Calculated properties

When CsGdO2 in R-3m is calculated with DFT-r2SCAN, the electric field gradient V_zz at Cs is -23.5 ×10²¹ V/m², the (V_xx − V_yy)/V_zz at the Cs site is 0.00, the magnitude of e²qQ/h at the Cs site is 1.95 MHz, the highest Cs NQR frequency is 0.417 MHz, the electric field gradient V_zz at Gd is 21.1 ×10²¹ V/m² and the (V_xx − V_yy)/V_zz at the Gd site is 0.00.
When SrCo3B2 in P6/mmm, No. 191 is calculated with DFT-r2SCAN, the real part of the relative permittivity at 633 nm is 2.2 and the ε″(633 nm) is 15.
We ran DFT-r2SCAN on Sr2Ir4Sn3Sb in P-4m2, No. 115 and found that its shortest Ir–Sb distance is 2.64 Å, its shortest Ir–Sn distance is 2.64 Å and its shortest Sr–Sn distance is 3.45 Å.
When SrAgAu2Zn in I-4m2, No. 119 is calculated with DFT-r2SCAN, the volume-normalised absorption cross-section of a small spherical particle in water over 400–700 nm is 32 μm²/μm³ and the volume-normalised absorption cross-section of a small spherical particle in water over 700–1350 nm is 4.3 μm²/μm³.
We ran DFT-r2SCAN on Ba2Ag5In4 in Fmmm and found that its Ba 5d contribution to N(E_F) in states per eV per Ba atom is 0.60, its Ag 4d contribution to N(E_F) in states per eV per Ag atom is 0.041, its In 5s contribution to N(E_F) in states per eV per In atom is 0.059 and its In 5p contribution to N(E_F) in states per eV per In atom is 0.53.
When SrIr2P2 in C2/c, No. 15 is calculated with DFT-r2SCAN, the elastic constant C46 is 4.0 GPa.
When DyMnGa in P-62m, No. 189 is calculated with DFT-r2SCAN, the electric field gradient V_zz at Mn is 2.63 ×10²¹ V/m², the (V_xx − V_yy)/V_zz at the Mn site is 0.46, the magnitude of e²qQ/h at the Mn site is 21.0 MHz and the highest Mn NQR frequency is 6.06 MHz.
We ran DFT-r2SCAN on La2PtCuGe4 in Amm2 and found that its elastic constant C44 is 57.3 GPa, its elastic constant C55 is 58.9 GPa and its elastic constant C66 is 46.5 GPa.
When RuPdGa2 in Fm-3m, No. 225 is calculated with DFT-r2SCAN, the CIELAB lightness L* is 76, the CIE 1976 a* coordinate is -9, the b* value is 6 and the CIE 1976 a,b chroma is 11.
When PtAgBi2 in P-3m1 is calculated with r2SCAN+rVV10, the shortest Pt–Ag distance is 2.83 Å and the shortest Pt–Bi distance is 2.84 Å.
We ran DFT-HSE06 on PdAsSe in P213, No. 198 and found that its computed energy gap is 0.00 eV.
When LaAg3Ga2 in Cmmm, No. 65 is calculated with DFT-r2SCAN, the CIELAB lightness L* is 81, the CIE 1976 a* coordinate is -2, the b* value is 6 and the CIE 1976 a,b chroma is 6.
When TlIn2F7 in Cmmm, No. 65 is calculated with DFT-r2SCAN, the per-atom electron population of the occupied In(5p) states is 0.5, the centroid of the occupied In 5p PDOS (E_VBM = 0) is -3.73 eV, the per-atom electron population of the occupied F(2p) states is 5.6 and the centroid of the occupied F 2p PDOS (E_VBM = 0) is -2.64 eV.
When PtAg2Au6 in C2/m, No. 12 is calculated with DFT-r2SCAN, the average Bader volume per Pt atom is 18.1 Å³, the average Bader volume per Ag atom is 15.2 Å³ and the average Bader volume per Au atom is 17.9 Å³.
We ran r2SCAN+rVV10 on TlCaGeCl5 in C2/c and found that its ΔE_hull is 78 meV/atom, its cohesive energy (E_coh) is 3.56 eV per atom, its calculated density is 3.44 g/cm³ and its E_form (SOC) is -1.639 eV per atom.
We ran DFT-r2SCAN on YZnGa5 in P4/mmm, No. 123 and found that its Drude plasma energy ħΩ_p is 6.22 eV, its rms electron group velocity at E_F is 10.1 ×10⁵ m/s, its interconnect figure of merit ρλ is 14.0 ×10⁻¹⁶ Ω m², its ħω_p,min is 5.97 eV, its ω_p,max is 6.34 eV and its ρ_0λ along the best axis is 13.5 ×10⁻¹⁶ Ω m².